Calculated properties

Calculations on a C atom (bonded to 2 F and C, and to O of the surface) of intact adsorbed hexafluorobutadiene on pristine (001) facet of m-HfO₂ (0.95 nm⁻² coverage) with r2SCAN ΔSCF on r2SCAN+rVV10 geometries (remark: not checked against measurements; the surface is metastable, as it has a lower form; at best metastable, as a reacted form is lower; a bond of the surface opens) yield a C 1s BE shift due to initial-state effects (ref. C bound to 2 F and C in C₄F₆ vapour) of 1.50 eV. Calculations on a Ga–C defect pair (Ga_Zr–C_O) in monoclinic zirconia (P2₁/c) (charge +3, on the O site with 3 Zr at 2.05 to 2.16 Å, atom: C with 2 O at 1.28 Å and 1 Ga at 1.92 Å, part of the defect) with r2SCAN ΔSCF (remark: such values missed their lab check) yield an initial-state contribution to the C 1s core-level shift relative to interstitial C in charge state +4 of -2.79 eV.